DFT results

PBEsol on r2SCAN geometries gives the recoil ejection of F from the surface of 2×1 reconstructed (100) face of silicon with one OH and one hydrogen per dimer in a same-side arrangement along the row, after 1.7 OH groups per square nanometer are swapped for fluorine (momentum imparted along the outward normal to F lying 0.66 Å below the uppermost atom and held to the surface by 1 F-Si bond, 1.18 nm² surface cell at 0 K) (remark: the same calculation in r2SCAN missed its lab check on differences between elements' cohesive energies) a ΔE for removal of neutral F to infinity (all atoms frozen) of 6.16 eV.